Computed values

With r2SCAN, we obtain for Ni<sub>4</sub>Ti<sub>2</sub>Zn<sub>3</sub> (C2/m) a perceptual lightness L* of 79, a color coordinate a* of -2, a CIE 1976 b* coordinate of 2 and a C* (CIELAB color) of 2. Calculations on GeNSr (P4/nmm) with r2SCAN yield a perceptual lightness L* of 82, a color coordinate a* of -8, a CIE 1976 b* coordinate of 31 and a C* (CIELAB color) of 32. Calculations on AgGa<sub>2</sub>In (C2/m) with r2SCAN yield a perceptual lightness L* of 92, a color coordinate a* of -1, a CIE 1976 b* coordinate of -1 and a C* (CIELAB color) of 2. Calculations on Au<sub>8</sub>CaZn<sub>2</sub> (C2/m) with r2SCAN yield a perceptual lightness L* of 87, a color coordinate a* of -1, a CIE 1976 b* coordinate of 5 and a C* (CIELAB color) of 5. With r2SCAN, we obtain for Ba<sub>2</sub>InMg<sub>4</sub>Si<sub>3</sub> (P-4m2) a perceptual lightness L* of 72, a color coordinate a* of -3, a CIE 1976 b* coordinate of -6 and a C* (CIELAB color) of 7. With r2SCAN, we obtain for La3Ni7Ru2 (R-3m) a perceptual lightness L* of 82, a color coordinate a* of 0.00, a CIE 1976 b* coordinate of 1 and a C* (CIELAB color) of 1. Calculations on Ga<sub>3</sub>GeSr (I4mm) with r2SCAN yield a perceptual lightness L* of 82, a color coordinate a* of 2, a CIE 1976 b* coordinate of -2 and a C* (CIELAB color) of 3. With r2SCAN, we obtain for AlBaMg<sub>2</sub>Pd (P4/mmm) a perceptual lightness L* of 76, a color coordinate a* of -2, a CIE 1976 b* coordinate of -5 and a C* (CIELAB color) of 5. With r2SCAN, we obtain for CsO<sub>8</sub>Ru<sub>2</sub> (R-3m) a perceptual lightness L* of 48, a color coordinate a* of 1, a CIE 1976 b* coordinate of -9 and a C* (CIELAB color) of 9. With r2SCAN, we obtain for Al<sub>4</sub>AuCa<sub>2</sub>Pd<sub>3</sub> (P-4m2) a perceptual lightness L* of 88, a color coordinate a* of -3, a CIE 1976 b* coordinate of 6 and a C* (CIELAB color) of 6. With r2SCAN, we obtain for Nb<sub>6</sub>RuZn (Pm-3) a perceptual lightness L* of 85, a color coordinate a* of 1, a CIE 1976 b* coordinate of 3 and a C* (CIELAB color) of 4. Calculations on Mg3Au4In (P4/mmm) with r2SCAN yield a perceptual lightness L* of 94, a color coordinate a* of -1, a CIE 1976 b* coordinate of 1 and a C* (CIELAB color) of 1. Calculations on HfZr12In3 (P4/mmm) with r2SCAN yield a perceptual lightness L* of 80, a color coordinate a* of 1, a CIE 1976 b* coordinate of 3 and a C* (CIELAB color) of 3. With r2SCAN, we obtain for ScMn2B4 (Immm) a perceptual lightness L* of 77, a color coordinate a* of 3, a CIE 1976 b* coordinate of 3 and a C* (CIELAB color) of 5. With r2SCAN, we obtain for InPd<sub>14</sub>Ti (P4/mmm) a perceptual lightness L* of 86, a color coordinate a* of 0.00, a CIE 1976 b* coordinate of 3 and a C* (CIELAB color) of 3. Calculations on BaPdSb<sub>2</sub> (Cmcm) with r2SCAN+rVV10 yield a perceptual lightness L* of 72, a color coordinate a* of 5, a CIE 1976 b* coordinate of 6 and a C* (CIELAB color) of 8. Calculations on CoNb (Cmcm) with r2SCAN yield a perceptual lightness L* of 81, a color coordinate a* of 1, a CIE 1976 b* coordinate of 0.00 and a C* (CIELAB color) of 1. Calculations on CuInSSe (R3m) with r2SCAN yield a perceptual lightness L* of 56, a color coordinate a* of 1, a CIE 1976 b* coordinate of -3 and a C* (CIELAB color) of 3. Calculations on Ni7ZnSb2As2 (I4/mmm) with r2SCAN yield a perceptual lightness L* of 82, a color coordinate a* of 0.00, a CIE 1976 b* coordinate of 4 and a C* (CIELAB color) of 4. With r2SCAN, we obtain for AlIrPtZn (P4mm) a perceptual lightness L* of 77, a color coordinate a* of 2, a CIE 1976 b* coordinate of 6 and a C* (CIELAB color) of 6. Calculations on YPd5Sn (P4/mmm) with r2SCAN yield a perceptual lightness L* of 81, a color coordinate a* of -1, a CIE 1976 b* coordinate of 4 and a C* (CIELAB color) of 4. Calculations on MgRuZn2 (P4/mmm) with r2SCAN yield a perceptual lightness L* of 69, a color coordinate a* of 3, a CIE 1976 b* coordinate of -2 and a C* (CIELAB color) of 4. With r2SCAN, we obtain for AgAu<sub>4</sub>Sr (F-43m) a perceptual lightness L* of 79, a color coordinate a* of 9, a CIE 1976 b* coordinate of 0.00 and a C* (CIELAB color) of 9. Calculations on Ni<sub>3</sub>Y<sub>2</sub> (Cmce) with r2SCAN yield a perceptual lightness L* of 82, a color coordinate a* of -1, a CIE 1976 b* coordinate of 5 and a C* (CIELAB color) of 5.